First-principles data

Q: What does PBEsol give for the band of the bend of OH bonded to Si (mixed with the Si-O stretch of OH bonded to Si; the lower in wavenumber of 2 such; 3 modes per cell) at the reacting site after the step O-H* + Hf(OiPr)4 → O-Hf(OiPr)3* + iPrOH on hydroxylated α-cristobalite SiO₂(101) (single silanols, 4.9 OH/nm²) (1.6 nm² supercell) (remark: such values missed their lab check in r2SCAN+rVV10; another conformer than in r2SCAN+rVV10; the product may have lower forms)?
A: The harmonic band position averaged over modes with intensities as weights is 868 cm-1.